[r²SCAN on PBEsol geometries] Ru in P63/mmc, In randomly substituted for Ru, 12.0 per 100 lattice sites: rough proportion of the projected density of states (PDOS) at the Fermi energy due to ruthenium = 97 %, rough proportion of the projected density of states (PDOS) at the Fermi energy due to indium = 3 %